Calculated properties

At the HSE06 hybrid DFT level, an O vacancy near the interface of Al-doped HfO2/SiO2 on Si(001) (0.2 Å into the amorphous HfO2 from interface 3, the second interface of SiO2 with HfO2, total charge +1, reaction: H in the O vacancy → the vacancy + H on a nearby anion) (remark: one path at one site in one model; an end point may not be fully relaxed; more than one step, with one saddle converged; not checked against measurements) shows a forward barrier height of 2.09 eV.
According to HSE06 hybrid DFT, an O vacancy near the interface of SiO2 on strain-relaxed Si0.25Ge0.75(001) (0.1 Å into the Si0.25Ge0.75 from interface 1, total charge 0, reaction: Si-Si + H2 → Si-H + H-Si) (remark: one path at one site in one model; may include a change elsewhere in the stack; the reactants have a lower arrangement; not checked against measurements) has a forward barrier height of 2.18 eV and a reaction energy (negative = exothermic) of 0.09 eV.
At the HSE06 hybrid DFT level, an O vacancy near the interface of nitrided SiO2 on the polar faces of 4H-SiC (5.6 Å into the amorphous SiO2 from interface 1, the Si face, (0001), of 4H-SiC against nitrided SiO2, total charge 0, reaction: Si-Si + H2O → Si-OH + H-Si) (remark: one path at one site in one model; may include a change elsewhere in the stack; not checked against measurements) shows a forward barrier height of 1.07 eV, a reverse reaction barrier of 3.37 eV and a reaction energy (negative = exothermic) of -2.30 eV.
At the HSE06 hybrid DFT level, a Si DB backed by three Si atoms near the Si(001)/Al2O3 interface (0.9 Å into the Si from interface 1, the upper (001) face of Si against Al2O3, total charge -1, reaction: Si-H + H in a bond of the channel → bare Si + H2) (remark: one path at one site in one model; the bonds that change differ from those named; this method missed its lab check) shows a forward barrier height of 2.06 eV.
At the RPBE level, host Si-O bond close to the interface of an amorphous Hf0.5Zr0.5O2 film on amorphous SiO2 (1.5 Å into the amorphous SiO2 from interface 1, total charge 0, reaction: Si-O + H2 → Si-H + H-O) (remark: one path at one site in one model; not checked against measurements) shows a forward barrier height of 0.51 eV, a reverse reaction barrier of 0.54 eV and a reaction energy (negative = exothermic) of -0.04 eV.
At the r2SCAN meta-GGA level, O vacancy near the amorphous Y2O3/amorphous SiO2 interface (1.3 Å into the amorphous Y2O3 from interface 1, total charge 0, reaction: among the atoms of the O vacancy + H2, a step that breaks Y-O, Y-H, Y-O and Y-H and forms Y-H, Y-O, Y-H and Y-H) (remark: one path at one site in one model; a more direct path may be much lower; an end point may not be fully relaxed; more than one step, with one saddle converged; not checked against measurements) shows a forward barrier height of 1.37 eV.
According to RPBE, a threefold-coordinated Ga with a dangling bond, bonded to two As and one O, near the interface of Al2O3 on the cation-terminated In0.5Ga0.5As(001) surface (0.5 Å into the In0.5Ga0.5As from interface 2, the lower cation-terminated (001) face of In0.5Ga0.5As against Al2O3, total charge 0, reaction: Ga-Cl + H2O → Ga-OH + HCl) (remark: one path at one site in one model; not checked against measurements) has a forward barrier height of 1.76 eV, a reverse reaction barrier of 0.03 eV and a reaction energy (negative = exothermic) of 1.73 eV.